{"formula": "AcV₃O₉", "sg": "No. 20", "xc": "r²SCAN", "number of electrons in occupied 2p states per O atom": 4.7, "occupied O 2p band center relative to the valence band maximum [eV]": -2.11}
{"formula": "Ca2AlO3F", "sg": "P4/nmm", "xc": "r²SCAN", "number of electrons in occupied 3p states per Al atom": 0.7, "occupied Al 3p band center relative to the valence band maximum [eV]": -4.31, "number of electrons in occupied 2p states per O atom": 5.3, "occupied O 2p band center relative to the valence band maximum [eV]": -2.59, "number of electrons in occupied 2p states per F atom": 5.8, "occupied F 2p band center relative to the valence band maximum [eV]": -4.85}
{"formula": "Mg₂AgZn₂", "sg": "No. 15", "xc": "r²SCAN", "number of electrons in occupied 4d states per Ag atom": 9.9, "occupied Ag 4d band center relative to the Fermi level [eV]": -5.48, "number of electrons in occupied 3d states per Zn atom": 10, "occupied Zn 3d band center relative to the Fermi level [eV]": -7.71}
{"formula": "Sr2Pd3GaSn4", "sg": "P-4m2", "xc": "r²SCAN", "number of electrons in occupied 4d states per Pd atom": 9.4, "occupied Pd 4d band center relative to the Fermi level [eV]": -3.22, "number of electrons in occupied 4s states per Ga atom": 1.2, "occupied Ga 4s band center relative to the Fermi level [eV]": -6.60, "number of electrons in occupied 4p states per Ga atom": 2.3, "occupied Ga 4p band center relative to the Fermi level [eV]": -3.59}
{"formula": "Ba₂CeNbO₆", "sg": "No. 87", "xc": "r2SCAN+U", "number of electrons in occupied 4d states per Nb atom": 2.5, "occupied Nb 4d band center relative to the valence band maximum [eV]": -6.09, "number of electrons in occupied 2p states per O atom": 5.0, "occupied O 2p band center relative to the valence band maximum [eV]": -4.55}
{"formula": "Y₂Pd₂In", "sg": "No. 71", "xc": "r²SCAN", "number of electrons in occupied 4d states per Y atom": 1.9, "occupied Y 4d band center relative to the Fermi level [eV]": -2.28, "number of electrons in occupied 4d states per Pd atom": 9.3, "occupied Pd 4d band center relative to the Fermi level [eV]": -3.43, "number of electrons in occupied 5s states per In atom": 1.2, "occupied In 5s band center relative to the Fermi level [eV]": -6.07}
{"formula": "La₂CoNiSn₄", "sg": "No. 38", "xc": "r²SCAN", "number of electrons in occupied 5d states per La atom": 2.2, "occupied La 5d band center relative to the Fermi level [eV]": -2.34, "number of electrons in occupied 4f states per La atom": 0.2, "occupied La 4f band center relative to the Fermi level [eV]": -1.56, "number of electrons in occupied 3d states per Co atom": 7.9, "occupied Co 3d band center relative to the Fermi level [eV]": -1.92}
{"formula": "Y₂Pt₄CuAs₃", "sg": "No. 115", "xc": "r²SCAN", "number of electrons in occupied 4s states per As atom": 1.6, "occupied As 4s band center relative to the Fermi level [eV]": -12.46, "number of electrons in occupied 4p states per As atom": 3.6, "occupied As 4p band center relative to the Fermi level [eV]": -4.97}
{"formula": "TiCuGa", "sg": "Cmcm", "xc": "r²SCAN", "number of electrons in occupied 4p states per Ga atom": 2.7, "occupied Ga 4p band center relative to the Fermi level [eV]": -3.36}
{"formula": "Sr₂ZnTe₂F₂", "sg": "No. 115", "xc": "r²SCAN", "number of electrons in occupied 2p states per F atom": 5.8, "occupied F 2p band center relative to the valence band maximum [eV]": -5.64}
{"formula": "NbNi4Pd", "sg": "F-43m", "xc": "r²SCAN", "number of electrons in occupied 4d states per Nb atom": 4.3, "occupied Nb 4d band center relative to the Fermi level [eV]": -2.93, "number of electrons in occupied 3d states per Ni atom": 8.8, "occupied Ni 3d band center relative to the Fermi level [eV]": -2.11, "number of electrons in occupied 4d states per Pd atom": 9.3, "occupied Pd 4d band center relative to the Fermi level [eV]": -3.28}
{"formula": "C12H8O2S", "sg": "P21", "xc": "r2SCAN+rVV10", "number of electrons in occupied 3p states per S atom": 3.7, "occupied S 3p band center relative to the valence band maximum [eV]": -2.93}
{"formula": "Zn₃CoO₄", "sg": "No. 31", "xc": "r2SCAN+U", "number of electrons in occupied 3d states per Zn atom": 9.9, "occupied Zn 3d band center relative to the valence band maximum [eV]": -4.86, "number of electrons in occupied 3d states per Co atom": 7.2, "occupied Co 3d band center relative to the valence band maximum [eV]": -2.45, "number of electrons in occupied 2p states per O atom": 5.4, "occupied O 2p band center relative to the valence band maximum [eV]": -3.37}
{"formula": "C₁₄H₁₂Br₂O₂", "sg": "No. 2", "xc": "r2SCAN+rVV10", "number of electrons in occupied 2p states per C atom": 2.7, "occupied C 2p band center relative to the valence band maximum [eV]": -5.01, "number of electrons in occupied 1s states per H atom": 0.7, "occupied H 1s band center relative to the valence band maximum [eV]": -5.33, "number of electrons in occupied 2p states per O atom": 4.5, "occupied O 2p band center relative to the valence band maximum [eV]": -4.16}
{"formula": "Ca₂Pt₃GaAl₄", "sg": "No. 115", "xc": "r²SCAN", "number of electrons in occupied 5d states per Pt atom": 9.1, "occupied Pt 5d band center relative to the Fermi level [eV]": -3.87, "number of electrons in occupied 4s states per Ga atom": 1.1, "occupied Ga 4s band center relative to the Fermi level [eV]": -7.01, "number of electrons in occupied 4p states per Ga atom": 2.5, "occupied Ga 4p band center relative to the Fermi level [eV]": -3.47}
{"formula": "Cu₉O₂(SeO₃)₄Cl₆", "sg": "No. 1", "xc": "r2SCAN+U", "number of electrons in occupied 2p states per O atom": 5.0, "occupied O 2p band center relative to the valence band maximum [eV]": -3.44}
{"formula": "YbHg", "sg": "No. 221", "xc": "r²SCAN", "number of electrons in occupied 5d states per Yb atom": 2.2, "occupied Yb 5d band center relative to the Fermi level [eV]": -2.67, "number of electrons in occupied 4f states per Yb atom": 13.8, "occupied Yb 4f band center relative to the Fermi level [eV]": -0.34, "number of electrons in occupied 5d states per Hg atom": 9.8, "occupied Hg 5d band center relative to the Fermi level [eV]": -7.74}
{"formula": "LaAcTh₂Sb₄", "sg": "No. 10", "xc": "r2SCAN+rVV10", "number of electrons in occupied 5d states per La atom": 2.0, "number of electrons in occupied 4f states per La atom": 0.2, "occupied La 4f band center relative to the Fermi level [eV]": -1.77, "number of electrons in occupied 6d states per Ac atom": 2.2, "number of electrons in occupied 5f states per Ac atom": 0.4, "occupied Ac 5f band center relative to the Fermi level [eV]": -3.30}
{"formula": "Ba₆Ga₅O", "sg": "No. 167", "xc": "r²SCAN", "number of electrons in occupied 2p states per O atom": 5.3, "occupied O 2p band center relative to the Fermi level [eV]": -3.99}
{"formula": "Co₄Ir₃", "sg": "No. 139", "xc": "r²SCAN", "number of electrons in occupied 3d states per Co atom": 7.6, "occupied Co 3d band center relative to the Fermi level [eV]": -3.22, "number of electrons in occupied 5d states per Ir atom": 8.0, "occupied Ir 5d band center relative to the Fermi level [eV]": -3.67}
{"formula": "Cs₂MnF₆", "sg": "No. 225", "xc": "r2SCAN+U", "number of electrons in occupied 5p states per Cs atom": 6.0, "occupied Cs 5p band center relative to the valence band maximum [eV]": -4.23, "number of electrons in occupied 3d states per Mn atom": 4.6, "occupied Mn 3d band center relative to the valence band maximum [eV]": -3.08, "number of electrons in occupied 2p states per F atom": 5.6, "occupied F 2p band center relative to the valence band maximum [eV]": -1.61}
{"formula": "Ce5CmN6", "sg": "C2/m", "xc": "r²SCAN", "number of electrons in occupied 5d states per Ce atom": 1.6, "occupied Ce 5d band center relative to the Fermi level [eV]": -2.77, "number of electrons in occupied 4f states per Ce atom": 1.0, "occupied Ce 4f band center relative to the Fermi level [eV]": -0.97, "Cm 6d PDOS per atom integrated over occupied states": 1.5, "centroid of the occupied Cm 6d PDOS (E_F = 0) [eV]": -2.71}
{"formula": "Cs2TlSc3F12", "sg": "R-3m", "xc": "r²SCAN", "number of electrons in occupied 5p states per Cs atom": 6.0, "occupied Cs 5p band center relative to the valence band maximum [eV]": -5.79, "number of electrons in occupied 6s states per Tl atom": 1.9, "occupied Tl 6s band center relative to the valence band maximum [eV]": -1.48, "number of electrons in occupied 6p states per Tl atom": 0.4, "occupied Tl 6p band center relative to the valence band maximum [eV]": -2.81}
{"formula": "BaAu₅Ga₃", "sg": "No. 63", "xc": "r²SCAN", "number of electrons in occupied 4p states per Ga atom": 2.5, "occupied Ga 4p band center relative to the Fermi level [eV]": -3.51}